Computed values

[HSE] monoclinic zirconium oxide in P2₁/c, No. 14, interstitial Zr (Zrᵢ), charge -1, spin 1/2, about C1 symmetry, nucleus: Zr with 7 O at 2.04 to 2.29 Å, 3.37 Å from the atom with the most spin (remark: hardly checked against measurements for such a metal; the orbital term is left out, and may be large; the isotropic part lacks core polarization): ⁹¹Zr anisotropic hyperfine coupling constant b (A∥ = a + 2b) = -0.39 MHz